Calculated properties

According to r2SCAN+U+rVV10, Mn4(C2O4)(PO4)2·2H2O [P21/c, no. 14] has a maximum spin moment within an atomic sphere of 4.22 μ_B and an energy of the lowest competing magnetic order relative to the lowest altermagnetic order of -1.5 meV per magnetic atom.

According to r2SCAN+U, KNaV4O9·2H2O [C2/c] has a maximum spin moment within an atomic sphere of 0.70 μ_B and an energy of the lowest competing magnetic order relative to the lowest altermagnetic order of -0.8 meV per magnetic atom.

According to r2SCAN+U, Mn2(SO3)(OH)2 [Pnma, no. 62] has a maximum spin moment within an atomic sphere of 4.24 μ_B, a mean spin splitting ⟨ΔEs⟩ of the filled bands (topmost 1 eV) of 0.011 eV, a mean spin-splitting energy over the first 1 eV of the unoccupied bands of 0.016 eV and an energy of the lowest competing magnetic order relative to the lowest altermagnetic order of 1.1 meV per magnetic atom.

According to r2SCAN+U+rVV10, TlVF2 [R-3m] has a maximum spin moment within an atomic sphere of 2.28 μ_B.